| compound | case | method | remark | decadic logarithm of the reaction rate constant in cm³ per molecule per second at 100 °C in the high-pressure limit | decadic logarithm of the reaction rate constant in cm³ per molecule per second at 200 °C in the high-pressure limit | decadic logarithm of the reaction rate constant in cm³ per molecule per second at 300 °C in the high-pressure limit | decadic logarithm of the reaction rate constant in cm³ per molecule per second at 400 °C in the high-pressure limit |
|---|---|---|---|---|---|---|---|
| the gas-phase reaction Si(CH3)3(N(CH3)2) + SiCl(OSiH3)3 → SiCl(CH3)3 + Si(OSiH3)3(N(CH3)2) | second reactant: a molecular model of a chloride; surface modeled: silica | transition-state theory with Eckart tunneling on r²SCAN-D4//ωB97X-D3(BJ) | not checked against measurements; part of the path wasn't followed, so the barrier may be higher | -33.9 | -30.7 | -28.6 | -27.1 |